First-principles data

Calculations on VOI (Pmmn) with r²SCAN+rVV10 yield a calculated band gap of 0.34 eV.
With HSE06, we obtain for Ba2OSe (P4/nmm) a calculated band gap of 3.03 eV.
Calculations on Cu3SnO4 (P-1) with r²SCAN+rVV10 yield a calculated band gap of 0.54 eV.
Calculations on Mg3Te2Se (Cc) with HSE06 yield a calculated band gap of 3.20 eV.
Calculations on TbSn3Bi5 (P2/m) with r²SCAN+rVV10 (remark: 4f levels left out) yield a calculated band gap of 0.00 eV.
Calculations on W5AuBi (Pm) with r²SCAN yield a calculated band gap of 0.00 eV.
Calculations on YSn4Ta3O13 (P1) with HSE06 yield a calculated band gap of 2.24 eV.
With HSE06, we obtain for Ti2TcO6 (Pbcn) a calculated band gap of 2.93 eV.